- the reaction SiHF* → SiF* + H* on Si/Ti-terminated Ti5Si3(0001): r²SCAN+rVV10//rev-vdW-DF2 (remark: the same calculation in rev-vdW-DF2 missed its lab check; run without spin, with rev-vdW-DF2's change with spin added; the program warned about an electronic state; the barrier may be too low, as DFT didn't follow the whole path) barrier height from the adsorbed reactant to the transition state 0.81 eV
- the gas-phase reaction TiCp2Me2 → TiCpMe2 + Cp: PBE0-D3(BJ) r_min(Ti–C), leaving ligand, reactant 2.365 angstrom, maximum Ti-C distance to the leaving ligand in the reactant 2.410 angstrom, sum of Wiberg-Mayer bond orders to the leaving ligand 1.20, Q_Bader(L), L = leaving ligand, reactant geometry -0.44 e, non-ZPE-corrected dissociation energy to fragments in their unrelaxed geometries 418 kJ mol⁻¹
- the gas-phase dissociative electron attachment e⁻ + Mo(tBu)Cl5 → Mo(tBu)Cl4⁻ + Cl: PBE0-D3(BJ)//ωB97X-D3(BJ) (remark: not checked against measurements; the neutral has a lower form) 0 K thermochemical threshold energy -2.16 eV
- initially bare cubic TaN(100), after adsorbing 20.8 Cl per nm², reaction Cl(g) → Cl(surface), 0.77 nm² cell: rev-vdW-DF2//r²SCAN+rVV10 (remark: not checked against measurements; a rebuilt layer, which a real surface needn't reach; r2SCAN+rVV10's magnetism here may be an artefact; the slab may be too thin; the starting surface has a lower form) mean energy change of the reaction on going from zero to this coverage -3.52 eV